compound  space group  case  theory  remark  mean distance from N to 2 O neighbours (for the defect's N) [Å]  mean distance from Al to 2 O neighbours (for the defect's Al) [Å]  net spin moment [μB]
anatase TiO2  I41/amd  N on the O site complexed with Al on the Ti site, C1 geometry, q = +4  DFT-r2SCAN  the structure may be metastable in r2SCAN  1.264  1.758  0